Simulation summary

MEAM (force field) predicts that FeMn₅ in No. 189 has a lowest optical phonon at the zone centre (negative if imaginary) of 115.2 cm⁻¹.
HISS+SOC gives In₂S₂Se in No. 9 a lowest optical phonon at the zone centre (negative if imaginary) of 43.78 cm⁻¹.